Computed values

formula, symmetry, theory, remark, result
AcGeO2N, P21, HSE06, -, theoretical least direct gap 4.27 eV; density 7.20 g/cm³; energy above competing phases 64 meV/atom
HgZn(SCN)₄, "I-4, tetragonal", HSE06, -, theoretical least direct gap 3.94 eV
potassium trifluorochromate(II) (KCrF₃), "I4/mcm, tetragonal", HSE06, -, theoretical least direct gap 3.49 eV
RbFe(S2O3)2, C2/m, r2SCAN+U, -, theoretical least direct gap 1.71 eV
sodium erbium chloride NaErCl₄, "P2/c, monoclinic", PBE, 4f levels left out, theoretical least direct gap 5.07 eV
barium manganese iron oxide Ba₃Mn₂Fe₂O₈, "P1, triclinic", r2SCAN, -, theoretical least direct gap 1.61 eV
potassium metaaluminate (KAlO₂), "I-42d, tetragonal", HSE06, -, theoretical least direct gap 5.81 eV
rubidium aluminum iodide RbAlI₄, "P4₂/nmc, tetragonal", HSE06, -, theoretical least direct gap 3.90 eV
AgSi2BP4, I-4, HSEsol, -, theoretical least direct gap 1.08 eV; density 3.70 g/cm³
lithium cobalt oxide LiCo₅O₈, "F-43m, cubic", r2SCAN+U, -, theoretical least direct gap 1.06 eV
ordered Ca₃Sb₁.₅As₀.₅, "R-3c, rhombohedral", HSE06, -, theoretical least direct gap 0.52 eV
marcasite sodium hyperoxide, -, HSE06, -, theoretical least direct gap 2.62 eV